Co2Ni2GaHg3 [Fmmm] / GGA-PBEsol / DOS near E_F (about ±0.4 eV): 0.847 states/eV per atom / degree of spin polarisation around E_F: -19.25 % / largest atomic spin magnetic moment: 0.528 μB
Hg₃MgNiRh [C2/m] / r2SCAN meta-GGA / DOS near E_F (about ±0.4 eV): 0.405 states/eV per atom / Hill-averaged shear modulus G_H: 41.10 GPa / Young's modulus (Voigt–Reuss–Hill average): 107.5 GPa / ω_max(Γ) of the simulation cell: 299.0 cm-1 / energy relative to the composition-weighted average of Mg₄RhNi and Hg₄RhNi in their I422 forms: -40.33 meV/atom / Hill-averaged Poisson ratio: 0.307